Computed values

HSE06@PBE gives a nanosheet of SnGeSeTe (Pm) (1 monolayer) a calculated smallest direct gap of 1.154 eV.